Computed values

## Y2C2Se (space group P-1)
GGA-PBEsol results
cell parameter a: 3.961 angstrom
unit-cell parameter b: 6.776 angstrom
c-axis length: 7.013 angstrom

## Ag3VS3Se (space group R3m)
LDA results
remark: doubtful
electron effective mass m*: 1.80 m₀

## W2FeB2 (space group P4/mbm)
LDA results
near-Fermi-level density of states (DOS, window half-width ≈ 0.4 eV): 0.583 states/eV per atom
spin polarization around the Fermi energy: -34.83 %
maximum spin magnetic moment on a single atom: 1.395 Bohr magnetons

## CdHgS2 (space group P-4m2)
HSE results
mean atomic volume: 25.7 Å^3/atom

## BaSr2CaSb2O (space group I4mm)
GGA-PBEsol results
polycrystalline transverse sound velocity: 2.220 km/s
Debye temperature from elastic wave velocities: 235.5 K

## β-B3Si, Tl on the Si site (site 1 of 2), 1 in 16
MACE-MPA-0 (machine-learned potential) results
ΔE_sub: 1.95 eV

## Y2ScGaN4 (space group C2/m), (010) surface, 6.5 Å film
HISS+SOC results
E_vac − E_CBM: 1.58 eV

## Sc4BBrCl4 (space group C2/m)
GGA-PBEsol results
compression modulus: 37 GPa

## Ti3CrN4 (space group Pmmm), W on the Ti site (site 2 of 2), 1 in 12
r2SCAN+rVV10 results
remark: doubtful
total spin magnetic moment of the cell: 10.12 Bohr magnetons

## BeZn3TeS3 (space group R3m)
SCAN+rVV10 results
electron effective mass m*: 0.27 m₀

## rhombohedral double perovskite Ba2BiTaO6, Te on the Bi site, 1 in 4
GGA-PBEsol results
total spin magnetic moment of the cell: 1 Bohr magnetons
maximum spin magnetic moment on a single atom: 0.137 Bohr magnetons

## Sc4CP2 (space group Pbam)
r²SCAN results
cell parameter a: 6.497 angstrom
unit-cell parameter b: 10.44 angstrom
c-axis length: 3.693 angstrom
D_calc: 3.364 g cm⁻³
mean nearest-neighbor separation: 2.382 angstrom
shortest nearest-neighbor distance: 2.207 angstrom

## Fe5Al8 (space group I-43m), Sb on the Al site (12-fold site), 1 in 16
r²SCAN results
near-Fermi-level density of states (DOS, window half-width ≈ 0.4 eV): 0.412 states/eV per atom
spin polarization around the Fermi energy: -20.99 %
maximum spin magnetic moment on a single atom: 2.165 Bohr magnetons

## Cs4F3Br (space group Pmmm)
rMS-RPBEl results
remark: doubtful
hole effective mass (harmonic mean over directions): 2.148 m₀

## Hf2WIrO8 (space group Cmmm), neutral Hf vacancy, 24-atom cell
GAM results
total spin magnetic moment of the cell: 2 Bohr magnetons
maximum spin magnetic moment on a single atom: 0.900 Bohr magnetons

## SrCaZnPAs (space group Cmc2_1), neutral Zn-on-P antisite defect, 30-atom cell, from the pure elements
PET-OMat-S+D3(BJ) (machine-learned potential) results
E_f: 3.37 eV

## Ba2IrO3 (space group Immm)
r2SCAN+rVV10 results
near-Fermi-level density of states (DOS, window half-width ≈ 0.2 eV): 0.265 states/eV per atom

## Ti6SiC2N2 (space group C2/m)
r²SCAN results
mean atomic volume: 11.9 Å^3/atom

## In2Al2P3As (space group Fmm2), neutral Al-on-In antisite defect, 32-atom cell
HSE results
calculated maximum gap around the Fermi energy: 2.048 eV
calculated energy of the lowest unoccupied state relative to the highest occupied state: 2.048 eV

## Hf5C4N(010) surface (space group Immm), 9.2 Å film
HSE results
work function Φ: 3.39 eV

## Ag5Ge2O6 (space group P-31m), neutral Ag vacancy (10-fold site), 39-atom cell
r²SCAN results
near-Fermi-level density of states (DOS, window half-width ≈ 0.4 eV): 0.124 states/eV per atom

## Ta3W2Mo2(010) surface (space group P-1), 6.0 Å film
r2SCAN+SOC results
remark: doubtful: it includes the strain energy of another functional's geometry
specific surface energy: 3.63 J m⁻²

## ScHf3Te8 (space group C2/m), two-dimensional (2D) nanosheet, 1 layer
r2SCAN-L results
calculated band-gap energy: 0.00 eV

## CaRhAl5 (space group P4/mmm), Na substituting for Ca, 1 in 4
r2SCAN+SOC results
ΔE_sub: 1.51 eV